Simulation summary

Crystal, Case, Method, Remark, E(segregated) − E(most stable site in bulk CoSi₂) [eV]
interstitial oxygen in the asymmetric Σ17 (1 5̄ 5)/(7̄ 1̄ 1) boundary with 61.9° misorientation in fluorite-structured CoSi₂, "site 1 of 77, sorted from most to least stable with an ML potential, 0.99 solute atoms nm⁻²", r²SCAN, not checked against measurements; may depend on the cell's size, -1.46